{"compound": "gas-phase reaction Fe(allyl)2 → Fe(allyl) + allyl", "method": "a collision-limit estimate on PBE0-D3(BJ)", "remark": "not checked against measurements; a ground state's spin is unsure", "log10 of an upper bound on the high-pressure rate constant in s⁻¹ (200 °C)": -14.6, "log10 of an upper bound on the high-pressure rate constant in s⁻¹ (300 °C)": -8.6, "log10 of an upper bound on the high-pressure rate constant in s⁻¹ (400 °C)": -4.3}
{"compound": "gas-phase reaction InMe2 → InMe + Me", "method": "a collision-limit estimate on PBE0-D3(BJ)", "remark": "not checked against measurements", "log10 of an upper bound on the high-pressure rate constant in s⁻¹ (200 °C)": 3.8, "log10 of an upper bound on the high-pressure rate constant in s⁻¹ (300 °C)": 6.0, "log10 of an upper bound on the high-pressure rate constant in s⁻¹ (400 °C)": 7.5}
{"compound": "gas-phase reaction LaCp2(NEt2) → LaCp2 + NEt2", "method": "a collision-limit estimate on ωB97M-V//PBE0-D3(BJ)", "remark": "not checked against measurements", "log10 of an upper bound on the high-pressure rate constant in s⁻¹ (200 °C)": -19.7, "log10 of an upper bound on the high-pressure rate constant in s⁻¹ (300 °C)": -12.9, "log10 of an upper bound on the high-pressure rate constant in s⁻¹ (400 °C)": -8.1}
{"compound": "gas-phase reaction P(OH) → P + OH", "method": "a collision-limit estimate on r2SCAN-D4//PBE0-D3(BJ)", "remark": "not checked against measurements", "log10 of an upper bound on the high-pressure rate constant in s⁻¹ (200 °C)": -25.2, "log10 of an upper bound on the high-pressure rate constant in s⁻¹ (300 °C)": -18.1, "log10 of an upper bound on the high-pressure rate constant in s⁻¹ (400 °C)": -13.1}
{"compound": "gas-phase reaction Ge(OtBu)2 → Ge(OtBu) + OtBu", "method": "a collision-limit estimate on ωB97M(2)//PBE0-D3(BJ)", "remark": "not checked against measurements", "log10 of an upper bound on the high-pressure rate constant in s⁻¹ (200 °C)": -23.5, "log10 of an upper bound on the high-pressure rate constant in s⁻¹ (300 °C)": -15.9, "log10 of an upper bound on the high-pressure rate constant in s⁻¹ (400 °C)": -10.5}
{"compound": "gas-phase reaction BMe2(OH) → BMe(OH) + Me", "method": "a collision-limit estimate on r2SCAN-D4//PBE0-D3(BJ)", "remark": "not checked against measurements", "log10 of an upper bound on the high-pressure rate constant in s⁻¹ (200 °C)": -25.7, "log10 of an upper bound on the high-pressure rate constant in s⁻¹ (300 °C)": -18.0, "log10 of an upper bound on the high-pressure rate constant in s⁻¹ (400 °C)": -12.5}
{"compound": "gas-phase reaction [V(OiPr)4]2 → 2 V(OiPr)4", "method": "a collision-limit estimate on PBE0-D3(BJ)", "remark": "not checked against measurements; a ground state's spin is unsure; at the collision or kT/h limit", "log10 of an upper bound on the high-pressure rate constant in s⁻¹ (200 °C)": 13.0, "log10 of an upper bound on the high-pressure rate constant in s⁻¹ (300 °C)": 13.1}
{"compound": "gas-phase reaction AlF3(CO) → AlF3 + CO", "method": "a collision-limit estimate on PBE0-D3(BJ)", "remark": "not checked against measurements", "log10 of an upper bound on the high-pressure rate constant in s⁻¹ (200 °C)": 9.9, "log10 of an upper bound on the high-pressure rate constant in s⁻¹ (300 °C)": 11.1, "log10 of an upper bound on the high-pressure rate constant in s⁻¹ (400 °C)": 11.9}
{"compound": "gas-phase reaction Ta(OH)3 → Ta(OH)2 + OH", "method": "a collision-limit estimate on PBE0-D3(BJ)", "remark": "not checked against measurements; a ground state's spin is unsure", "log10 of an upper bound on the high-pressure rate constant in s⁻¹ (200 °C)": -38.8, "log10 of an upper bound on the high-pressure rate constant in s⁻¹ (300 °C)": -29.1, "log10 of an upper bound on the high-pressure rate constant in s⁻¹ (400 °C)": -22.4}
{"compound": "the gas-phase reaction [Sn(OEt)2]2 → 2 Sn(OEt)2", "method": "a collision-limit estimate on ωB97M(2)//PBE0-D3(BJ)", "remark": "not checked against measurements", "log10 of an upper bound on the high-pressure rate constant in s⁻¹ (200 °C)": 1.0, "log10 of an upper bound on the high-pressure rate constant in s⁻¹ (300 °C)": 4.3, "log10 of an upper bound on the high-pressure rate constant in s⁻¹ (400 °C)": 6.6}
{"compound": "the gas-phase reaction ZnH2 → ZnH + H", "method": "a collision-limit estimate on ωB97M(2)//PBE0-D3(BJ)", "remark": "not checked against measurements", "log10 of an upper bound on the high-pressure rate constant in s⁻¹ (200 °C)": -19.9, "log10 of an upper bound on the high-pressure rate constant in s⁻¹ (300 °C)": -13.5, "log10 of an upper bound on the high-pressure rate constant in s⁻¹ (400 °C)": -9.0}
{"compound": "gas-phase reaction WCl5(NH2Me) → WCl5 + MeNH2", "method": "a collision-limit estimate on r2SCAN-D4//PBE0-D3(BJ)", "remark": "not checked against measurements; spin-orbit coupling is treated only roughly", "log10 of an upper bound on the high-pressure rate constant in s⁻¹ (200 °C)": 4.4, "log10 of an upper bound on the high-pressure rate constant in s⁻¹ (300 °C)": 6.8, "log10 of an upper bound on the high-pressure rate constant in s⁻¹ (400 °C)": 8.5}
{"compound": "the gas-phase reaction SnH3(SiH3) → SnH2(SiH3) + H", "method": "a collision-limit estimate on r2SCAN-D4//PBE0-D3(BJ)", "remark": "not checked against measurements", "log10 of an upper bound on the high-pressure rate constant in s⁻¹ (200 °C)": -15.8, "log10 of an upper bound on the high-pressure rate constant in s⁻¹ (300 °C)": -10.0, "log10 of an upper bound on the high-pressure rate constant in s⁻¹ (400 °C)": -6.0}
{"compound": "gas-phase reaction GeMe3(NMe2) → GeMe2(NMe2) + Me", "method": "a collision-limit estimate on ωB97M(2)//PBE0-D3(BJ)", "remark": "not checked against measurements", "log10 of an upper bound on the high-pressure rate constant in s⁻¹ (200 °C)": -17.8, "log10 of an upper bound on the high-pressure rate constant in s⁻¹ (300 °C)": -11.5, "log10 of an upper bound on the high-pressure rate constant in s⁻¹ (400 °C)": -7.0}
{"compound": "gas-phase reaction InMe2(dmae) → InMe2 + dmae", "system": "dmae: 2-dimethylaminoethoxo", "method": "a collision-limit estimate on ωB97M-V//PBE0-D3(BJ)", "remark": "not checked against measurements", "log10 of an upper bound on the high-pressure rate constant in s⁻¹ (200 °C)": -23.2, "log10 of an upper bound on the high-pressure rate constant in s⁻¹ (300 °C)": -15.6, "log10 of an upper bound on the high-pressure rate constant in s⁻¹ (400 °C)": -10.2}
{"compound": "gas-phase reaction GaCl2I → GaClI + Cl", "method": "a collision-limit estimate on CCSD(T)//PBE0-D3(BJ)", "remark": "not checked against measurements", "log10 of an upper bound on the high-pressure rate constant in s⁻¹ (200 °C)": -26.3, "log10 of an upper bound on the high-pressure rate constant in s⁻¹ (300 °C)": -18.7, "log10 of an upper bound on the high-pressure rate constant in s⁻¹ (400 °C)": -13.4}
{"compound": "the gas-phase reaction As(OSiMe3)3 → As(OSiMe3)2 + OSiMe3", "method": "a collision-limit estimate on CCSD(T)//PBE0-D3(BJ)", "remark": "not checked against measurements", "log10 of an upper bound on the high-pressure rate constant in s⁻¹ (200 °C)": -23.8, "log10 of an upper bound on the high-pressure rate constant in s⁻¹ (300 °C)": -16.0, "log10 of an upper bound on the high-pressure rate constant in s⁻¹ (400 °C)": -10.5}
{"compound": "the gas-phase reaction [Au(triaz)]2 → 2 Au(triaz)", "system": "triaz: 1,3-diisopropyltriazenido", "method": "a collision-limit estimate on ωB97M-V//PBE0-D3(BJ)", "remark": "not checked against measurements", "log10 of an upper bound on the high-pressure rate constant in s⁻¹ (200 °C)": -27.0, "log10 of an upper bound on the high-pressure rate constant in s⁻¹ (300 °C)": -18.5, "log10 of an upper bound on the high-pressure rate constant in s⁻¹ (400 °C)": -12.6}
{"compound": "the gas-phase reaction SeH(hmds) → SeH + hmds", "system": "hmds: bis(trimethylsilyl)amido", "method": "a collision-limit estimate on ωB97M(2)//PBE0-D3(BJ)", "remark": "not checked against measurements", "log10 of an upper bound on the high-pressure rate constant in s⁻¹ (200 °C)": -10.2, "log10 of an upper bound on the high-pressure rate constant in s⁻¹ (300 °C)": -5.2, "log10 of an upper bound on the high-pressure rate constant in s⁻¹ (400 °C)": -1.7}
{"compound": "gas-phase reaction GeMeCl3 → GeMeCl2 + Cl", "method": "a collision-limit estimate on ωB97M-V//PBE0-D3(BJ)", "remark": "not checked against measurements", "log10 of an upper bound on the high-pressure rate constant in s⁻¹ (200 °C)": -25.5, "log10 of an upper bound on the high-pressure rate constant in s⁻¹ (300 °C)": -18.0, "log10 of an upper bound on the high-pressure rate constant in s⁻¹ (400 °C)": -12.7}
{"compound": "gas-phase reaction Sb(SMe)3 → Sb(SMe)2 + SMe", "method": "a collision-limit estimate on ωB97M(2)//PBE0-D3(BJ)", "remark": "not checked against measurements", "log10 of an upper bound on the high-pressure rate constant in s⁻¹ (200 °C)": -8.2, "log10 of an upper bound on the high-pressure rate constant in s⁻¹ (300 °C)": -3.5, "log10 of an upper bound on the high-pressure rate constant in s⁻¹ (400 °C)": -0.2}
{"compound": "gas-phase reaction TiMe → Ti + Me", "method": "a collision-limit estimate on ωB97M(2)//PBE0-D3(BJ)", "remark": "not checked against measurements; a ground state's spin is unsure", "log10 of an upper bound on the high-pressure rate constant in s⁻¹ (200 °C)": -6.6, "log10 of an upper bound on the high-pressure rate constant in s⁻¹ (300 °C)": -2.7, "log10 of an upper bound on the high-pressure rate constant in s⁻¹ (400 °C)": 0.1}
{"compound": "the gas-phase reaction GaMe3 → GaMe2 + Me", "method": "a collision-limit estimate on ωB97M-V//PBE0-D3(BJ)", "remark": "not checked against measurements", "log10 of an upper bound on the high-pressure rate constant in s⁻¹ (200 °C)": -16.8, "log10 of an upper bound on the high-pressure rate constant in s⁻¹ (300 °C)": -10.7, "log10 of an upper bound on the high-pressure rate constant in s⁻¹ (400 °C)": -6.4}
{"compound": "gas-phase reaction LaCp2(OiPr) → LaCp2 + OiPr", "method": "a collision-limit estimate on ωB97M(2)//PBE0-D3(BJ)", "remark": "not checked against measurements", "log10 of an upper bound on the high-pressure rate constant in s⁻¹ (200 °C)": -35.1, "log10 of an upper bound on the high-pressure rate constant in s⁻¹ (300 °C)": -25.8, "log10 of an upper bound on the high-pressure rate constant in s⁻¹ (400 °C)": -19.3}